With r2SCAN, we obtain for the point defect Bi_S in sphalerite (zinc sulfide) (1 out of 16) a substitution energy of 4.2 eV.
Calculations on the point defect Ga_Sn (8-fold site) in Ni6Cu4Sn3Bi (space group #8) (1 out of 9) with PBEsol yield a substitution energy of -0.4 eV.
With r2SCAN+D3(BJ), we obtain for the point defect F_O (3-fold site) in Sr2ScZrO6 (space group #12) (1 out of 18) (remark: doubtful: it includes the strain energy of another functional's geometry) a substitution energy of -3.8 eV.
With r2SCAN+D3(BJ), we obtain for a vanadium dopant on an aluminum site in RuAl2 (space group #139) (1 out of 18) a substitution energy of 1.4 eV.
Calculations on the point defect Pt_Sn in cadmium tin phosphide chalcopyrite (1 out of 8) with HSE06 yield a substitution energy of 1.4 eV.
With HSE06, we obtain for As substituting for Ge in Hf3Ru4Ge (space group Pmmm) (1 in 4) (remark: doubtful: it includes the strain energy of another functional's geometry) a substitution energy of 1.0 eV.
With r2SCAN+rVV10, we obtain for the point defect Si_Ga (site 2 of 8) in ordered GaP0.125As0.875 (space group #8) (1 out of 16) (remark: doubtful: it includes the strain energy of another functional's geometry) a substitution energy of 1.6 eV.
Calculations on the point defect As_Se (site 3 of 3) in TaPtSSe3 (space group #156) (1 out of 12) with r2SCAN+rVV10 yield a substitution energy of 0.8 eV.
Calculations on the point defect Pb_Si (site 5 of 6) in SnSi6C2Ge5 (space group #160) (1 out of 18) with PET-OMat-S (machine-learned potential) yield a substitution energy of 1.5 eV.
Calculations on the point defect Ti_Ge in trigonal GST-147 (1 out of 4) with vdW-DF (remark: doubtful: it includes the strain energy of another functional's geometry) yield a substitution energy of -0.5 eV.
Calculations on the point defect Cd_Al (14-fold site) in ScTiNi4Al2 (space group #123) (1 out of 8) with LDA (remark: doubtful: it includes the strain energy of another functional's geometry) yield a substitution energy of 1.1 eV.
Calculations on Pd substituting for Cu (site 2 of 2) in SrCu (space group P63/mmc) (1 in 16) with HSE06 yield a substitution energy of -1.2 eV.
With PBEsol, we obtain for the point defect Bi_Zr in magnesium hexafluorozirconate (space group #225) (1 out of 4) a substitution energy of 9.1 eV.
Calculations on the point defect W_Mo (next to 5 Se and 1 Te) in NbMo3Se7Te (space group #1) (1 out of 6) with rev-vdW-DF2 (remark: doubtful: it includes the strain energy of another functional's geometry) yield a substitution energy of 0.3 eV.
With rVV10, we obtain for the point defect Al_S (site 2 of 3) in hafnium trisulfide (space group #11) (1 out of 24) (remark: doubtful) a substitution energy of 0.3 eV.
Calculations on the point defect Pt_Pd in Sr2Pd (space group #139) (1 out of 9) with HSE06 (remark: doubtful: it includes the strain energy of another functional's geometry) yield a substitution energy of -0.5 eV.